DFT results

We ran HSE06 ΔSCF on r2SCAN+rVV10 geometries on an O atom (in C9H24HfN3O3; bonded to H and O) of the adsorbed product of the step O-Hf(NEtMe)3* + O3 → O-Hf(NEtMe)2(NMeCHMe-OOOH)* (earlier: Hf(NEtMe)4 binds at O-H and loses NEtMe as HNEtMe) on α-cristobalite SiO2(101) surface with 4.9 single silanol groups per nm² (θ = 0.61 nm⁻²) (remark: its lab check passed, but had no case like this; the product may have lower forms; less sure, as electrons probably drifted into a level that the hole pulls down) and found that its O 1s core ionization energy (relative to the vacuum level of the surface with no adsorbate, calibrated using one experimental peak) is 540.00 eV and its oxygen 1s core-electron binding energy shift (ΔCEBE) from the same level in the substrate is 2.05 eV.

We ran r2SCAN ΔSCF on r2SCAN+rVV10 geometries on a surface O atom (bonded to H and Hf, and to Si of the adsorbate; donating an H bond to Cl; 0.1 Å above the adsorbate-free surface's top heavy atom) beside reacted SiH3Cl (split into SiH3 (on Hf and O) and Cl (on Hf)) on hydroxylated monoclinic HfO2(-111), with 2.3 terminal OH and 2.3 bridging OH per nm² (coverage 0.76 per nm²) (remark: its lab check passed, but had no case like this; other products may be lower) and found that its O 1s core ionization energy (relative to the vacuum level of the surface with no adsorbate, calibrated using one experimental peak) is 537.73 eV, its oxygen 1s core-electron binding energy shift (ΔCEBE) from the same level in the substrate is 2.53 eV, its O 1s CLS in the initial-state approximation, relative to the substrate peak is 1.41 eV and its final-state contribution to the O 1s core-level shift relative to the substrate peak is 1.12 eV.

When a surface O atom (bonded to 2 Al, and to B of the adsorbate; 2.0 Å below the adsorbate-free surface's top heavy atom) beside intact adsorbed BF3 on F-terminated amorphous Al2O3 (7.2 F nm⁻²) (θ = 0.90 nm⁻²) is calculated with r2SCAN ΔSCF on r2SCAN+rVV10 geometries (remark: its lab check passed, but had no case like this; one small patch, and a learned potential made the glass; the surface is metastable, as it has a lower form; a bond of the surface opens), the O 1s core ionization energy (relative to the vacuum level of the surface with no adsorbate, calibrated using one experimental peak) is 538.52 eV, the oxygen 1s core-electron binding energy shift (ΔCEBE) from the same level in the substrate is 0.80 eV, the O 1s CLS in the initial-state approximation, relative to the substrate peak is 0.21 eV and the final-state contribution to the O 1s core-level shift relative to the substrate peak is 0.59 eV.